Formula & Case & Theory & Remark & Decadic logarithm of the uptake rate ratio r(Mo(110))/r(Si$_3$N$_4$) at 150 °C & Decadic logarithm of the uptake rate ratio r(Mo(110))/r(Si$_3$N$_4$) at 250 °C & Decadic logarithm of the uptake rate ratio r(Mo(110))/r(Si$_3$N$_4$) at 350 °C \\
\hline
bare Mo(110) surface versus an amorphous Si$_3$N$_4$ surface with 4.3 NH$_2$ per nm² and 4.3 NH per nm² & initial uptake of (diisopropylamino)silane after the inhibitor (dimethylamino)trimethylsilane (100 Pa; a full layer wherever it stays), precursor gas at 10 Pa & transition-state theory on optB88-vdW//r²SCAN+rVV10 (no better than guessing on published processes) & r2SCAN+rVV10 missed its lab check on sticking probabilities; first steps on ideal surfaces, not a film's selectivity; one patch of a glass that a learned potential made; the slab has a lower form; this approach missed its lab check on selectivity; uptake on Mo(110) may be too high; uptake on Si3N4 may be too low & 11.4 & 10.4 & 9.8 \\